Computed values

Task: estimate the GGA-PBEsol result for the (11-20) surface of In2NP (P3m1) (5.7 Å film).
Answer: electron affinity 4.6 eV